Computed values

compound & space group & theory & result \\
\hline
Cr3Si-type Ti₃Hg & - & r2SCAN & interband ε2 (0.5 eV) 76; interband ε2 (0.75 eV) 68; interband ε2 (1 eV) 58; interband ε2 (1.25 eV) 51; interband ε2 (1.5 eV) 38; interband ε2 (2 eV) 21 \\
Ni3Pd2In8 & Cmmm & r2SCAN & interband ε2 (3 eV) 13; interband ε2 (5 eV) 6.1 \\
RuTa3S6 & P6322 & r2SCAN & interband ε2 (3 eV) 8.7; interband ε2 (5 eV) 9.4 \\
La₃Pt₂Ga₄ & C2/m, #12 & r2SCAN & interband ε2 (3 eV) 12; interband ε2 (5 eV) 9.4 \\
PdAg4Au4 & I4/mmm & r2SCAN & interband ε2 (3 eV) 6.8; interband ε2 (5 eV) 4.6 \\
TaNbMn & I4mm, #107 & r2SCAN & interband ε2 (0.5 eV) 44; interband ε2 (0.75 eV) 36; interband ε2 (1 eV) 25; interband ε2 (1.25 eV) 28; interband ε2 (1.5 eV) 34; interband ε2 (2 eV) 39 \\
Pd3Au2In2 & R-3m & r2SCAN & interband ε2 (3 eV) 9.9; interband ε2 (5 eV) 5.0 \\
Ca₂NiCuP₂ & P6̄m2, #187 & r2SCAN & interband ε2 (3 eV) 7.7; interband ε2 (5 eV) 6.7 \\
Ru₂SbTe₃ & Pm, #6 & r2SCAN & interband ε2 (0.5 eV) 14; interband ε2 (0.75 eV) 5.3; interband ε2 (1 eV) 6.6; interband ε2 (1.25 eV) 8.0; interband ε2 (1.5 eV) 12; interband ε2 (2 eV) 15 \\
Mn₂RhN & R3̄m, #166 & r2SCAN & interband ε2 (0.5 eV) 125; interband ε2 (0.75 eV) 65; interband ε2 (1 eV) 42; interband ε2 (1.25 eV) 30; interband ε2 (1.5 eV) 23; interband ε2 (2 eV) 18 \\
NbGaGe & Cmcm, #63 & r2SCAN & interband ε2 (0.5 eV) 23; interband ε2 (0.75 eV) 15; interband ε2 (1 eV) 20; interband ε2 (1.25 eV) 21; interband ε2 (1.5 eV) 21; interband ε2 (2 eV) 23 \\
TaW₂Mo & F4̄3m, #216 & r2SCAN & interband ε2 (3 eV) 22; interband ε2 (5 eV) 21 \\
Sn₃AsTeSe & P2₁/m, #11 & r2SCAN+rVV10 & interband ε2 (3 eV) 21; interband ε2 (5 eV) 7.0 \\
CaAuSb & R3m, #160 & r2SCAN+rVV10 & interband ε2 (3 eV) 14; interband ε2 (5 eV) 6.9 \\
V3Fe4Zn & R-3m & r2SCAN & interband ε2 (0.5 eV) 80; interband ε2 (0.75 eV) 56; interband ε2 (1 eV) 41; interband ε2 (1.25 eV) 35; interband ε2 (1.5 eV) 26; interband ε2 (2 eV) 18 \\
Tm₃Mg₂Al₂ & Cmmm, #65 & r2SCAN & interband ε2 (0.5 eV) 59; interband ε2 (0.75 eV) 37; interband ε2 (1 eV) 35; interband ε2 (1.25 eV) 31; interband ε2 (1.5 eV) 24; interband ε2 (2 eV) 17 \\
Mg₆Ni₂Rh & Immm, #71 & r2SCAN & interband ε2 (3 eV) 14; interband ε2 (5 eV) 3.6 \\
ThAs (thorium monoarsenide) & Pm3̄m, #221 & r2SCAN & interband ε2 (3 eV) 21; interband ε2 (5 eV) 14 \\
Ti₂WZn & Fm3̄m, #225 & r2SCAN & interband ε2 (3 eV) 18; interband ε2 (5 eV) 9.7 \\
Hf₆InAl & P4/mmm, #123 & r2SCAN & interband ε2 (0.5 eV) 63; interband ε2 (0.75 eV) 54; interband ε2 (1 eV) 53; interband ε2 (1.25 eV) 44; interband ε2 (1.5 eV) 30; interband ε2 (2 eV) 27 \\
CuIn & C2/m & r2SCAN & interband ε2 (3 eV) 10; interband ε2 (5 eV) 4.8 \\
Cu₁₅Si₄ & I4̄3d, #220 & r2SCAN & interband ε2 (3 eV) 12; interband ε2 (5 eV) 6.1 \\
MgAu₆Ga & P4/mmm, #123 & r2SCAN & interband ε2 (3 eV) 10; interband ε2 (5 eV) 5.3 \\
LaMgCu10 & Pmmm & r2SCAN & interband ε2 (0.5 eV) 127; interband ε2 (0.75 eV) 76; interband ε2 (1 eV) 45; interband ε2 (1.25 eV) 31; interband ε2 (1.5 eV) 19; interband ε2 (2 eV) 12 \\
MgZrZnGa & Pmmm, #47 & r2SCAN & interband ε2 (0.5 eV) 26; interband ε2 (0.75 eV) 25; interband ε2 (1 eV) 19; interband ε2 (1.25 eV) 18; interband ε2 (1.5 eV) 16; interband ε2 (2 eV) 15 \\
La4BiTe2S & P2/m & r2SCAN+rVV10 & interband ε2 (0.5 eV) 36; interband ε2 (0.75 eV) 25; interband ε2 (1 eV) 12; interband ε2 (1.25 eV) 5.8; interband ε2 (1.5 eV) 3.7; interband ε2 (2 eV) 4.3 \\
PtAlTe₄ & C2/m, #12 & r2SCAN+rVV10 & interband ε2 (0.5 eV) 22; interband ε2 (0.75 eV) 21; interband ε2 (1 eV) 21; interband ε2 (1.25 eV) 25; interband ε2 (1.5 eV) 24; interband ε2 (2 eV) 24 \\
Cu₃Ag & P4/nmm, #129 & r2SCAN & interband ε2 (0.5 eV) 18; interband ε2 (0.75 eV) 15; interband ε2 (1 eV) 5.6; interband ε2 (1.25 eV) 2.5; interband ε2 (1.5 eV) 1.6; interband ε2 (2 eV) 6.0 \\
Y₃NiSn₇ & Amm2, #38 & r2SCAN & interband ε2 (0.5 eV) 98; interband ε2 (0.75 eV) 59; interband ε2 (1 eV) 44; interband ε2 (1.25 eV) 40; interband ε2 (1.5 eV) 32; interband ε2 (2 eV) 23 \\
Ag3SF6 & Cmc21 & r2SCAN+rVV10 & interband ε2 (3 eV) 1.3; interband ε2 (5 eV) 2.1 \\
Co₃InB & Pm3̄m, #221 & r2SCAN & interband ε2 (0.5 eV) 25; interband ε2 (0.75 eV) 29; interband ε2 (1 eV) 42; interband ε2 (1.25 eV) 44; interband ε2 (1.5 eV) 35; interband ε2 (2 eV) 16 \\
Ca₂Rh₄PtB₄ & Fmmm, #69 & r2SCAN & interband ε2 (3 eV) 9.8; interband ε2 (5 eV) 7.1 \\